According to rev-vdW-DF2, the reaction Hf(N(CH3)2)4* → Hf(CH3NCH2)(N(CH3)2)3* + H* on Si-terminated HfSi(210) (axes b < c < a) (remark: this method puts whole depositions too far uphill) has a reaction energy (each species adsorbed separately) of -0.20 eV. At the r2SCAN+rVV10 level, one Kr atom in glassy MgSiO₃ (static geometry at the minimum-energy site of one simulation cell, centre 2.61 Å from the closest atom of the guest-free glass, closest contact Kr···Mg = 2.64 Å) (remark: a learned potential made the glass; bonds of the glass change) shows a Bader charge of Kr of 0.00 e, a largest displacement of an atom of the glass of 0.69 Å and a strain energy of the glass of 0.24 eV. At the DFT-r2SCAN level, an O atom (bonded to 3 Zn; 3.23 Å from the defect) at interstitial H (charge +1; as a hydroxyl; nearest metals Zn at 2.3 Å, Zn at 2.4 Å, Ga at 2.8 Å, Zn at 3.1 Å and Ga at 3.2 Å) in amorphous InGaZnO_x (In/Ga/Zn molar ratio 1/1/2) (remark: not checked against measurements; a learned potential made the glass; without the cell's charged background, about 0.2 eV higher per unit of positive charge; with the core hole its sign may differ) shows an initial-state O 1s binding-energy shift (relative to its element's mean in the defect-free film) of -0.57 eV and an initial-state O 1s binding-energy shift (relative to the same atom without the defect) of 0.16 eV. At the r2SCAN+rVV10//rev-vdW-DF2 level, the reaction Ru(PhEt)(chd)* → Ru(chd)* + PhEt* on Ru(0001) precovered with 3.8 NH per nm² (1.59 nm² cell, PhEt: ethylbenzene, chd: 1,3-cyclohexadiene) (remark: the same calculation in rev-vdW-DF2 missed its lab check on clean surfaces' barriers; the clean surface's value is doubtful) shows an energy of the transition state less that on the clean surface, both relative to the gas of 0.40 eV. According to r2SCAN ΔSCF, a Zn atom (with a share of the trapped electrons; neighbours O at 1.99, 2.02 and 2.05 Å; nearest metal In at 2.74 Å; 3.77 Å from the defect) at interstitial H (charge -1; as a hydroxyl; nearest metals Zn at 2.4 Å, Zn at 2.5 Å, Zn at 2.7 Å, Zn at 2.8 Å and In at 2.8 Å) in amorphous ternary oxide containing indium and zinc in a mole ratio of 1 to 5 (remark: not checked against measurements; a learned potential made the glass; it may ionize in a larger cell; metals trap two of the electrons, and in HSE06 such forms are almost never as stable as charge +1; includes a lasting rearrangement of the glass; without the cell's charged background, about 0.2 eV higher per unit of positive charge) has a core-level Zn 2p binding-energy shift (relative to its element's mean in the defect-free film) of -0.03 eV. At the r2SCAN ΔSCF on r2SCAN+rVV10 geometries level, a surface Zn atom (bonded to 3 O, and to S of the adsorbate; 1.3 Å below the adsorbate-free surface's top heavy atom) beside intact adsorbed EtSH on hydroxylated wurtzite ZnO(0001) (5.6 bridging OH/nm²) (areal coverage of 0.92 per square nanometer) (remark: its lab check passed, but had no case like this; the slab has an unscreened polarization field; at best metastable, as a reacted form is lower; a bond of the surface opens) shows a final-state (screening) part of the Zn 2p3/2 shift (relative to the substrate's own line) of -0.07 eV. At the harmonic transition-state theory on RPBE//rev-vdW-DF2 level, decomposition of adsorbed CH₃C(CH)O to adsorbed CH₃CO and adsorbed CH on the Pt(111) surface shows a log10 of the forward rate constant in s⁻¹ (200 °C) of 2.8, a log10 of the forward rate constant in s⁻¹ (300 °C) of 4.5, a log10 of the forward rate constant in s⁻¹ (400 °C) of 5.7 and a log10 of the backward rate constant in s⁻¹ (300 °C, per site at unit coverages) of -0.9. According to r2SCAN+rVV10, a surface N atom (bonded to 4 Al; 0.1 Å below the adsorbate-free surface's top heavy atom) beside intact adsorbed Mo(CO)6 on clean (10-10)-oriented AlN surface (areal coverage of 1.08 per square nanometer) (remark: a bond of the surface opens) has a shortest bond length N-Al of 1.87 Å and a longest bond length N-Al of 1.99 Å. At the r2SCAN+rVV10 level, the reaction Si-O + H2S → Si-SH + H-O of one molecule with one Si-O bond in bridged organosilica glass (SiCOH) with 25% CH₂ and 75% O bridges (simulated as Si₃₂C₁₆O₄₈H₃₂) (attack on Si bonded to 4 O, cleaving one 1.62 Å bond to O that bridges 2 Si at 131°, site chosen for low product energy) (remark: not checked against measurements; the glass is a bond-switching model) shows an energy of the molecule beside the bond before it reacts (relative to the free gas and the empty glass) of -0.44 eV. At the r2SCAN ΔSCF on r2SCAN+rVV10 geometries level, an O atom (in a molecule with no bond to the surface; bonded to H and O; donating an H bond to O; one of 2 alike) of intact adsorbed H2O2 on amorphous InGaZnO4 with 6.9 OH per nm² (coverage 0.86 per nm²) (remark: its lab check passed, but had no case like this; one small patch, and a learned potential made the glass; the surface is metastable, as it has a lower form; less sure, as electrons probably drifted into a level that the hole pulls down) shows a core-level O 1s binding energy (from the vacuum level of the adsorbate-free surface, calibrated to one measured line) of 537.84 eV, a core-level O 1s binding-energy shift (relative to the substrate's own line) of 3.29 eV and a final-state (screening) part of the O 1s shift (relative to the substrate's own line) of 1.33 eV. According to LAK on r2SCAN geometries, a Ga atom (bonded to 4 O; 3.80 Å from the defect) at an O vacancy (charge 0; the missing O was bonded to 3 Ga; nearest metals Ga at 1.3 Å, Ga at 1.4 Å, Ga at 3.0 Å, Ga at 3.2 Å and Ga at 3.5 Å) in amorphous ternary oxide containing gallium and zinc in a mole ratio of 5 to 1 (remark: such values missed their lab check; a learned potential made the glass; includes a lasting rearrangement of the glass) has a quadrupole coupling C_Q of ⁷¹Ga of 12.3 MHz. According to r2SCAN on r2SCAN+rVV10 geometries, a C atom (bonded to 3 H and In; one of 2 alike) of intact adsorbed InMe2(OiPr) on (101) surface of α-cristobalite SiO₂ with a single-silanol density of 4.9 nm⁻² (areal coverage of 0.61 per square nanometer) (remark: at best metastable, as a reacted form is lower) has a Bader charge of C (ground state) of -0.43 e, a Bader charge of C (with the core hole, counting its charge) of -1.23 e, an adsorbate's gain of Bader electrons with the core hole (which overstates the charge transfer) of 0.07 and a range of the initial-state C 1s shifts over the like atoms (highest less lowest) of 0.15 eV. According to RPBE on r2SCAN geometries, Li_Ta in a-Ta₅₀C₂₅N₂₅ (averaged over sites) (remark: not checked against measurements; a learned potential made the glass) has a substitution energy (against bulk Li and bulk Ta) of 0.58 eV. According to r2SCAN with semicore states, an In atom (bonded to 6 O at 2.06 to 2.31 Å) in amorphous In-Ga-Zn oxide (In:Ga:Zn = 3:1:1) (defect-free, quenched sample 7) (remark: such values missed their lab check, which had only other elements; a learned potential made the glass) has a quadrupole coupling C_Q of ¹¹⁵In of -151 MHz. At the r2SCAN+rVV10 level, an antiparallel bilayer of MgBr2 on HfSe2 with its upper layer shifted 1/6 of the cell's long diagonal from AbC CbA stacking (upper-case anion and lower-case cation sites, lettered from below, strained to a common lattice, AbC AcB located at 1/3) (remark: not checked against measurements) shows an energy relative to AbC AcB stacking of 38.43 meV per unit cell, an interlayer spacing between the facing atomic planes of 3.598 Å and an electrostatic potential step (vacuum above minus below) of 93.6 mV. At the ωB97M-V/SMD//B3LYP-D4 level, the first intermediate along the pathway for F⁻-induced breaking of the Si-Ge bond of Si(OH)₃-Ge(SiH₃)₃ in water, with Si(OH)₃-Ge(SiH₃)₃ as a SiGe cluster model (3 further explicit waters, etchant at 1 mol/L, associative path; at this point: adduct) shows a Si-Ge Wiberg bond order (bond to the leaving group) of 0.80, an intrinsic atomic orbital charge on the central Si of 1.63 e, an intrinsic atomic orbital charge on the leaving Ge of -0.38 e and a Si-F Wiberg bond order (new bond) of 0.40. According to r2SCAN+rVV10, Cd-substituted wurtzite ZnO (8.33% cation-site substitution) ((0001) film, +2% epitaxial strain, one Zn₄₄Cd₄O₄₈ SQS supercell) (remark: not checked against measurements) has a lattice constant a of 3.322 Å and a lattice constant c of 5.111 Å. According to HISS, interstitial F near the interface of amorphous HfO2 on amorphous InGaZn4O7 (0.4 Å into the amorphous InGaZn4O7 from interface 2, bonded to 2 Hf at charge +1, bonded to 1 Hf at charge -1) (remark: one site in one model; a metastable level in HSE06; includes a wider rearrangement of the stack; the defect moves or rebonds away from this site; not converged with the cell's size; its depth differs with its charge; the same calculation in HSE06 missed its lab check) has a transition level above valence band of amorphous InGaZn4O7 (0/-1) of 1.22 eV. According to rev-vdW-DF2, the band of the bend of OH bonded to two Hf (the 2nd highest in wavenumber of 3 such; one mode per cell) at the reacting site after the step O-H* + HfCl4 → O-HfCl3* + HCl on hydroxylated monoclinic HfO2(-111), with 2.3 terminal OH and 2.3 bridging OH per nm² (1.3 nm² cell) (remark: such values missed their lab check in r2SCAN+rVV10; the product may have lower forms) has a harmonic wavenumber of 936 cm-1. According to DFT-r2SCAN, the Mo vacancy on the Mo/Si-terminated (110) surface of C11b MoSi₂ (ideal bulk-truncated surface) (remark: not checked against measurements; a lower path may exist; uses lower magnetic states in which it wasn't relaxed; this ideal face wouldn't be stable in equilibrium) has a Vineyard attempt frequency (along [-110]) of 4.7 THz and a magnitude of the saddle's imaginary frequency (along [-110]) of 3.8 THz. At the HSE06 on r2SCAN geometries level, an O atom (bonded to 1 In and 2 Ga; 2.36 Å from the defect) at an O vacancy (charge +2; the missing O was bonded to 1 In and 2 Ga; nearest metals Ga at 1.9 Å, Ga at 2.1 Å, In at 2.4 Å, In at 3.4 Å and In at 3.6 Å) in amorphous ternary oxide containing indium and gallium in a mole ratio of 1 to 1 (remark: such values missed their lab check; a learned potential made the glass) shows a quadrupole coupling C_Q of ¹⁷O of 6.26 MHz. According to DFT-r2SCAN, an extra Rh atom in amorphous In2O3 (charge +3, mean over cells' lowest sites) (remark: this method missed its lab check; a learned potential made the glass; charge or spin leaves the guest in some cells) has a distance from Rh to its nearest atom of 1.94 Å. According to DFT-HSE06, N on C's site next to S on C's site in C (Fd-3m) (charge 0, spin 1/2, about Cs symmetry, nucleus: C with 4 C at 1.54 to 1.56 Å, 2.47 Å from the atom with the most spin, mean of 2 alike) (remark: this charge is never the stable one) has a principal ¹³C hyperfine value (smallest in size) of 50.4 MHz, a principal ¹³C hyperfine value (middle in size) of 50.6 MHz, a principal ¹³C hyperfine value (largest in size) of 52.0 MHz and a core-polarization part of the isotropic ¹³C hyperfine coupling of 1.50 MHz. According to PBEsol ΔSCF on r2SCAN+rVV10 geometries, an O atom (in O2Ru; bonded to Ru, and to 2 W of the surface) of reacted RuO4 (split into O2Ru (on W) and 2 × O (on W)) on W(110)-(2×1) with 0.5 ML of O in threefold hollow sites (areal coverage of 0.88 per square nanometer) (remark: its lab check passed, but had no case like this; other products may be lower) has a core-level O 1s binding energy (from the Fermi level, calibrated to one measured line) of 530.33 eV. At the rev-vdW-DF2 level, TiI₄* dissociation to TiI₃* + I* on the (111) face of Si-terminated C54 TiSi₂ carrying 5.9 I per nm² (in-plane cell area 1.36 nm²) (remark: this method missed its lab check on clean surfaces' barriers; the layer has a lower arrangement that the search missed; the surface itself rearranges; only an estimate, as no saddle converged) shows an activation barrier from the adsorbed reactant of 2.42 eV and an energy of the transition state relative to the gas-phase reactant of 1.81 eV. At the r2SCAN-D4//ωB97X-D3(BJ) level, the product complex of the gas-phase protolysis Rh(EtCp)(chd) + HI → Rh(chd)I + EtCpH (singlet; EtCpH: 1-ethylcyclopentadiene, chd: 1,3-cyclohexadiene) (remark: not checked against measurements) shows an enthalpy at 298 K relative to the separated reactants of -58.1 kJ/mol. According to r2SCAN+rVV10//rev-vdW-DF2, the surface reaction Ta(CH₃)(NH₃)Cl₂(a) → Ta(CH₃)(NH₂)Cl₂(a) + H(a) on the N termination of ε-TaN(10-11) (remark: the same calculation in rev-vdW-DF2 missed its lab check) has an activation barrier from the adsorbed reactant of 0.94 eV. At the RPBE//r2SCAN+rVV10 level, the etch step (*Si)GeCl3 + H(g) → *Si• + GeHCl3(g) (H• breaking the last Ge-Si back bond, from the Ge side; once the site has reacted with 2 Cl2) on Si0.5Ge0.5(100)-(2×1), with one Cl on each dimer atom (at a site where one Ge atom starts bonded to Cl at 2.17, Cl at 2.17, Cl at 2.17, Si at 2.52 Å, 1.22 nm² cell) (remark: not checked against measurements; includes the strain of a crowded layer; one random arrangement of the alloy; other bonds change too) shows a reaction energy (from the separated reactants to the separated products) of -4.75 eV. At the PBEsol on HSE06 geometries level, a native silicon interstitial in zinc-blende SiC (3C polytype, charge +3, spin 1/2, about C3v symmetry, nucleus: C with 5 Si at 1.82 to 2.02 Å, 1.82 Å from the atom with the most spin) (remark: the cell is far too small for this state) shows an isotropic ¹³C hyperfine coupling a of 56.3 MHz, an axial ¹³C hyperfine coupling b (A∥ = a + 2b) of 0.08 MHz and a net spin on the atom (in its Voronoi cell) of 0.009 electrons. At the r2SCAN on r2SCAN+rVV10 geometries level, a surface O atom (bonded to 3 Zr, and to Mg of the adsorbate; 0.8 Å below the adsorbate-free surface's top heavy atom) beside intact adsorbed MgCp2 on OH-terminated m-ZrO₂(-111) (4.5 bridging OH nm⁻²) (areal coverage of 0.75 per square nanometer) (remark: partly dissociated, with a bond stretched by over 18%; a bond of the surface opens) shows a Bader charge of O (ground state) of -1.42 e and a Bader charge of O (with the core hole, counting its charge) of -0.87 e. According to r2SCAN with semicore states, a Zn atom (bonded to 4 O at 1.93 to 2.05 Å) in amorphous ternary oxide containing indium and zinc in a mole ratio of 1 to 3 (quenched, defect-free, sample ID 5) (remark: such values missed their lab check; a learned potential made the glass; the sign means little, as η is near 1) has a quadrupole coupling C_Q of ⁶⁷Zn of 21.2 MHz. At the DFT-HSE06 level, a Ge vacancy near the interface of GeO2 on Ge(001) (0.9 Å into the Ge from interface 1, at a site bonded to 2 Ge + 2 O) (remark: one site in one model; the carrier is trapped on other atoms nearby) shows a net spin moment (charge state -1) of 1 μB, a shortest distance across the vacancy, O-Ge (charge state -1) of 1.78 Å and a largest Hirshfeld spin of one atom, on Ge (charge state -1) of 0.46 μB.